compound & space group & theory & E$_f$ [eV per atom] \\
\hline
tetragonal CaBeS$_2$ & I$\bar{4}$2d & r2SCANh & -1.7 \\